With r²SCAN+rVV10, we obtain for Co solute at the Ru(0001)∥BLG coincidence-lattice interface (substituting for Ru 3.3 Å from the interface plane, one solute atom per 0.82 nm², matched at 13:16 surface cells, rotated by 13.9°, graphene strained by -1% and -1%) (remark: not checked against measurements; an idealized interface, with no sites tried inside the graphene) a segregation energy from a substitutional site in bulk Ru (negative if bound) of 0.05 eV.
With a collision-limit estimate on r²SCAN-D4//PBE0-D3(BJ), we obtain for the gas-phase reaction GaH2(NEtMe) → GaH2 + NEtMe (remark: not checked against measurements) a log10 of an upper bound on the high-pressure rate constant in s⁻¹ (200 °C) of -15.7, a log10 of an upper bound on the high-pressure rate constant in s⁻¹ (300 °C) of -9.7 and a log10 of an upper bound on the high-pressure rate constant in s⁻¹ (400 °C) of -5.5.
With GGA-PBEsol, we obtain for the band of the Si-O stretch of OH bonded to Si (mixed with the motion of the slab's own bonds; the 3rd highest in wavenumber of 3 such; one mode per cell) at the reacting site after the step O-H* + Si(nPr)(OMe)3 → O-Si(nPr)(OMe)2* + MeOH on α-cristobalite SiO2(101) with 4.9 single silanols per nm² (1.6 nm² cell) (remark: not checked against measurements; the product may have lower forms) an infrared intensity (per cell, field normal to the surface) of 19 km/mol.
Calculations on an O atom (bonded to C, and to Mo of the surface) of intact adsorbed CoCp(CO)2 on Mo(110), with half a layer of O in threefold hollows (2×1) (coverage 0.89 per nm²) with r²SCAN ΔSCF on r²SCAN+rVV10 geometries (remark: its lab check passed, but had no case like this) yield a core-level O 1s binding energy (from the Fermi level, calibrated to one measured line) of 531.31 eV.
With PW6B95-D3(BJ)//ωB97X-D3(BJ), we obtain for the pre-reaction complex of the gas-phase silylation TaF5 + SiH2Cl2 → Ta(SiHCl2)F4 + HF (singlet) (remark: not checked against measurements) an enthalpy at 298 K relative to the separated reactants of -30.4 kJ/mol.
Calculations on decohesion between adjacent (110) planes in cubic TiC (titanium carbide) (space group Fm-3m) (with a stepped cut in a cell of 4.33 × 6.12 Å) with RPBE on rescaled r²SCAN geometries (remark: not checked against measurements) yield a relaxed work of separation (both faces together, for the lowest structure found in r2SCAN) of 4.70 J/m².
Calculations on a surface Co atom (bonded to 9 Co, and to C of the adsorbate; 0.1 Å above the adsorbate-free surface's top heavy atom; one of 3 alike) beside reacted GaEt3 (split into C4H10Ga (on Co) and C2H5 (on Co)) on adsorbate-free Co(0001) (coverage 1.19 per nm²) with RPBE ΔSCF on r²SCAN+rVV10 geometries (remark: its lab check passed, but had no case like this; its calibration, in a metal, may not carry over; other products may be lower; about the mean of a spin-split line) yield a core-level Co 2p3/2 binding energy (from the Fermi level, calibrated to one measured line) of 778.18 eV.
With HSE06 ΔSCF on r²SCAN geometries, we obtain for a substitutional As atom (As_{C}) in cubic diamond (C) (charge +1, atom: C with 4 C at 1.52 to 1.56 Å, 2.6 Å from the defect) (remark: such values missed their lab check) a core-level C 1s binding-energy shift (relative to the perfect crystal) of 1.02 eV.
Calculations on an O atom (neighbours Zn at 1.94 Å (which has 4 O), Zn at 1.97 Å (4 O), In at 2.16 Å (4 O), In at 2.16 Å (5 O); 2.74 Å from the defect) at an O vacancy holding two H (charge 0; as two H on metals; the missing O was bonded to 1 In, 1 Ga and 1 Zn; nearest metals Ga at 1.9 Å, Zn at 2.3 Å, In at 2.5 Å, Ga at 2.8 Å and Ga at 3.1 Å) in amorphous-phase InGaZnO4 with HSE06 ΔSCF on r²SCAN geometries (remark: not checked against measurements; a learned potential made the glass; includes a lasting rearrangement of the glass) yield a core-level O 1s binding-energy shift (relative to its element's mean in the defect-free film) of -0.14 eV.
With HSE06 on r²SCAN geometries, we obtain for an O atom (bonded to 4 In at 2.13 to 2.28 Å) in amorphous-phase In2O3 (defect-free, quenched sample 1) (remark: such values missed their lab check; a learned potential made the glass) a quadrupole coupling C_Q of ¹⁷O of -1.07 MHz.
Calculations on a Ga atom (bonded to 6 O; 3.96 Å from the defect) at interstitial H (charge -1; as H on metal; nearest metals In at 1.8 Å, In at 2.2 Å, Ga at 2.3 Å, In at 2.6 Å and Ga at 3.5 Å) in amorphous In-Ga-O with In:Ga = 2:1 with r²SCAN (remark: not checked against measurements; a learned potential made the glass; usually not the lowest form at this charge; without the cell's charged background, about 0.2 eV higher per unit of positive charge; with the core hole its sign may differ) yield an initial-state Ga 1s binding-energy shift (relative to its element's mean in the defect-free film) of -0.17 eV and an initial-state Ga 1s binding-energy shift (relative to the same atom without the defect) of -0.06 eV.
With PBEsol on r²SCAN+rVV10 geometries, we obtain for a free-standing (101) film of 6 cation layers cut from tetragonal (P42/nmc) HfO2 (indexed on a 3.6 × 3.6 × 5.2 Å cell, bare, doped with 1 N for O and 1 F for O per 45 Å² cell, dopants in the second cation layer) (remark: not checked against measurements; includes the doped film's leaving its phase) a solution energy (taking up HF and NH3 and giving off H2O) of 0.836 eV per N and a change on doping in the vacuum-level step (face near the dopants minus far face) of -2.17 eV.
Calculations on the etch step (*Si)2SiBr2 + HBr(g) → (*Si)SiBr3 + *SiH (HBr breaking the Si-Si back bond; once the site has reacted with 1 HBr) on Si(100)-(2×1):Br with one Br on each dimer atom (1.18 nm² cell) with HSE06-D3(BJ)//r²SCAN+rVV10 (remark: r2SCAN+rVV10 missed its lab check on barriers; a lower path may exist; includes the strain of a crowded layer) yield an activation barrier (from the adsorbed state) of 1.90 eV, a transition-state energy (relative to the separated reactants) of 1.62 eV, a reverse barrier of 1.88 eV and an overall barrier (largest rise from any state to a later one) of 1.90 eV.
Calculations on bromellite (BeO) with GGA-PBEsol yield a distance from Be to O (the 3 nearest O) of 1.65 Å, a stretching force constant between Be and O (the 3 nearest O) of 5.6 eV/Å², a distance from Be to O (the 4th nearest O) of 1.65 Å and a stretching force constant between Be and O (the 4th nearest O) of 5.1 eV/Å².
Calculations on the surface reaction Ru(OH)F4(ads) + H(ads) → RuF4(ads) + H2O(ads) on Ru(0001) with optB88-vdW//rev-vdW-DF2 (remark: the same calculation in rev-vdW-DF2 missed its lab check; the saddle is only one stage's, and another may be higher; DFT didn't follow the whole path) yield an activation barrier from the separately adsorbed reactants of 1.21 eV.
With r²SCAN+rVV10//rev-vdW-DF2, we obtain for SiCl3OC(CH3)(CHC(CH3)(O))(a) fragmentation to acac(a) + SiCl3(a) on (011)-oriented IrSi with a terminating layer of Si (axes chosen so that b < a < c) (acac: acetylacetonate) (remark: not checked against measurements; a lower, chelated state may have been missed) a reaction energy (each species adsorbed separately) of -0.96 eV.
With HSE06-D3(BJ)//r²SCAN+rVV10, we obtain for the etch step *AlCl + *O + HF(g) + HF(g) → *AlCl-F + *O-H + HF(g) (HF splitting its H-F bond over AlCl and O, with a second HF as the proton's relay) on chlorinated α-Al2O3(0001), with 5.1 terminal Cl and 5.1 bridging OH per nm² (1.37 nm² cell) (remark: not checked against measurements; a higher saddle may lie on the way; the saddle covers only a later part of the step) an activation barrier (from the start of the path) of 0.21 eV, a transition-state energy (relative to the separated reactants) of -0.51 eV and an overall barrier (largest rise from any state to a later one, desorption included) of 0.45 eV.
With DD-RSH-CAM, we obtain for F replacing O (F_{O}) in tetragonal ZrO2 (remark: this method missed its lab check) a transition level above valence band (+1/-1) of 6.05 eV and a transition level below conduction band (+1/-1) of 0.62 eV.
Calculations on cubic ZrRu3C (zirconium ruthenium carbide) (space group Pm-3m) (r2SCAN structure) with r²SCAN + Boltzmann transport with a constant mean free path (remark: this method missed its lab check; the mean Hall coefficient's sign depends on the scattering that is assumed; the bands' parts of the mean Hall coefficient nearly cancel, so unequal scattering could change even its sign) yield an ordinary weak-field Hall coefficient at 295 K (negative if electron-like) of -0.242 ×10⁻¹⁰ m³/C.
Calculations on gaseous Hf(NEtMe)4 (name: tetrakis(ethylmethylamido)hafnium (TEMAH)) with r²SCAN-D4//ωB97X-D3(BJ) (remark: not checked against measurements) yield a vertical ionization energy of 6.58 eV and an adiabatic ionization energy of 6.50 eV.
Calculations on an O atom (bonded to 3 In and 1 Zn; 3.09 Å from the defect) at interstitial H (charge -1; as H on metal; nearest metals In at 1.7 Å, Zn at 2.3 Å, Ga at 3.0 Å, In at 3.4 Å and In at 3.4 Å) in amorphous 2:1:1 indium-gallium-zinc oxide with HSE06 on r²SCAN geometries (remark: such values missed their lab check; a learned potential made the glass; usually not the lowest form at this charge) yield a quadrupole coupling C_Q of ¹⁷O of -2.52 MHz.
With transition-state theory on r²SCAN+rVV10, we obtain for one HCl molecule in amorphous SiO2 with one OH group to six Si (modelled as Si36O75H6) (at one cell's bottleneck, centred 0.51 Å from the nearest atom of the undisturbed glass, closest contact H to O 1.60 Å) (remark: not checked against measurements; the glass is a bond-switching model; may hold only below about 10^5 Pa; the top is approximate, as no saddle converged; uncertain by an order of magnitude or more; a real film may be far more permeable) a log10 of the permeability in mol/(m s Pa) (that cell's, dilute gas, 25 °C) of -27.9.
Calculations on a shorted capacitor of polar (Pca21) ZrO2 (001) between Pt(111) electrodes (8 cation planes thick, fcc Pt strained to fit the film, abrupt single-domain model, polarization counted from cubic fluorite) with PBEsol on r²SCAN+rVV10 geometries (remark: the same calculation in HSE06 missed its lab check; the electrode is strained by up to 5.3%; an electrode reconstructed) yield an electron barrier (interface that the polarization points away from) of 2.29 eV, an electron barrier (interface that the polarization points toward) of 2.38 eV, a hole barrier (interface that the polarization points away from) of 1.53 eV and a hole barrier (interface that the polarization points toward) of 1.44 eV.
Calculations on the gas-phase dissociation Hf(vinyl)4⁻ → Hf(vinyl)3 + C2H3⁻ with ωB97M-V//ωB97X-D3(BJ) (remark: not checked against measurements) yield a dissociation energy at 0 K of 3.31 eV.
With HSE, we obtain for Co on Mo's site in free-standing monolayer 2H-MoSe2 (remark: such values missed their lab check) a transition level above valence band (+2/+1) of -0.51 eV, a transition level below conduction band (+2/+1) of 2.48 eV, a transition level relative to the vacuum level (+2/+1) of -6.23 eV, a transition level above valence band (+1/0) of 0.41 eV, a transition level below conduction band (+1/0) of 1.57 eV and a transition level relative to the vacuum level (+1/0) of -5.32 eV.
With LAK on r²SCAN geometries, we obtain for the metal with the most spin at an O vacancy (charge +1) in amorphous 1:3:2 indium-gallium-zinc oxide (remark: not checked against measurements; a learned potential made the glass; the isotropic part lacks core polarization; such forms are almost never the stable ones; some sites may ionize in a larger cell) an isotropic ⁶⁹Ga hyperfine coupling (mean over 25 sites where that is Ga) of 1680 MHz, an isotropic ⁶⁹Ga hyperfine coupling (lowest of 25 sites where that is Ga) of 656 MHz, an isotropic ⁶⁹Ga hyperfine coupling (highest of 25 sites where that is Ga) of 3053 MHz and a scatter (1σ) of the isotropic ⁶⁹Ga hyperfine coupling (over 25 sites where that is Ga) of 759 MHz.
With DFT-LDA, we obtain for rutile TiO2 with 2 Dy for Ti and 1 O vacancy in 12 formula units (lowest arrangement found, stress-free, space group P1, the ideal rutile cell's axes a ≤ b, single domain at 0 K and fixed strain) (remark: the same calculation in r2SCAN+rVV10 missed its lab check; the rutile cell is partly reconstructed; the rutile cell can't hold a distortion that may lower it; the cell is polar, so this may be a frozen ferroelectric's response; undoped rutile TiO2 comes out much too soft) a permittivity between fields of ±1 MV/cm (along c) of 124, a polarization induced by 1 MV/cm (along c, in the stiffer sense) of 7.79 μC/cm², an energy density stored at 1 MV/cm (along c, in the stiffer sense) of 3.38 J/cm³, a polarization induced by 1 MV/cm (along c, in the softer sense) of 13.96 μC/cm² and an energy density stored at 1 MV/cm (along c, in the softer sense) of 5.29 J/cm³.
Calculations on extra O atom at an interstitial site near the amorphous HfO2/amorphous InGaZn4O7 interface (1.2 Å into the amorphous HfO2 from interface 1, bonded to 2 O at charge +2, bonded to 2 Hf + 1 Zn at charge -2) with TASK (remark: one site in one model; the defect moves or rebonds away from this site; the same calculation in HSE06 missed its lab check) yield an effective correlation energy U (charge 0) of 1.22 eV.
Calculations on substitutional Ge at a top-layer Al site of the Al-terminated RuAl(100) surface with rev-vdW-DF2 (remark: this method missed its lab check on pure metals) yield a substitution energy (Ge taken from solid Ge, Al returned to solid Al) of 0.56 eV and a segregation energy (from the like site 5.8 Å deep, negative if this site is favored) of 0.05 eV.
With PBE0-D3(BJ), we obtain for gaseous AlMeCl2(OMe2) a dipole moment of 5.83 D, a HOMO energy of -8.01 eV, a calculated HOMO-LUMO gap of 7.49 eV, a zero-point energy of 319.9 kJ/mol, a standard entropy at 298 K of 441 J/(mol K) and a harmonic wavenumber of the strongest infrared band of 517 cm-1.
Calculations on an O vacancy near the interface of amorphous Al2O3 on bixbyite In2O3(001) (0.0 Å into the bixbyite In2O3 from interface 1, total charge +1, reaction: H in the O vacancy → the vacancy + H on a nearby anion) with r²SCAN + harmonic transition-state theory (remark: one path at one site in one model; only H's modes are counted; no tunnelling; not checked against measurements) yield a kinetic isotope effect on the forward rate, hydrogen over deuterium (at 125 °C) of 1.6 and a kinetic isotope effect on the forward rate, hydrogen over deuterium (at 400 °C) of 1.5.
With r²SCAN+rVV10, we obtain for the band of the N-C stretch of C bonded to two C and N (mixed with the skeletal bend at C bonded to two C and N; C-C stretch of CH bonded to two C; one mode per cell) at the reacting site after the step aniline → NHPh* + H* (aniline dissociates at a bond to H) on adsorbate-free Cu(111) (0.9 nm² cell) (remark: such values missed their lab check in r2SCAN+rVV10; the product may have lower forms) a harmonic wavenumber of 1238 cm-1 and a harmonic wavenumber with D in place of H of 1181 cm-1.